Computed values

Task: estimate the PBE result for cubic perovskite LaCoO3.
Answer: density of electronic states g(E) within roughly 0.2 eV on either side of the Fermi level 0.782 states/eV per atom and spin polarisation in the vicinity of the Fermi level -78.14 %

Q: What does PBEsol give for Ni2AgCu3 (Pm, monoclinic) (-1.2% equibiaxial strain in (001))?
A: The density of electronic states g(E) within roughly 0.2 eV on either side of the Fermi level is 0.616 states/eV per atom, the energy relative to the unstrained structure is 3.984 meV/atom and the mean biaxial stress (tension positive) is -4.274 GPa.